formula	case	functional	C_Q(⁶⁹Ga) [MHz]	asymmetry parameter η	∫(ρ↑ − ρ↓) dV over the atom's Voronoi cell [electrons]	atomic s spin population ρ_s (PAW sphere) [electrons]	p-orbital spin population in the atom's PAW sphere [electrons]	integrated d spin density inside the atomic PAW sphere [electrons]
α-GaN	germanium-lithium pair (Ge_Ga–Li_Ga), charge +1, spin 1, about C1 symmetry, nucleus: Ga with 4 N at 1.93 to 1.95 Å, 3.88 Å from the atom with the most spin	HSE	14.1	0.34	-0.005	-0.006	-0.009	0.010